First-principles data

formula, symmetry, system, method, remark, average nearest-neighbour interatomic distance [Å], z_max − z_min of the slab's atomic positions [Å], minimum atomic pair distance r_min [Å]
IrCo2 (100), Immm, thickness t = 6.4 Å, DFT (PBEsol), doubtful, 2.411, 4.990, 2.384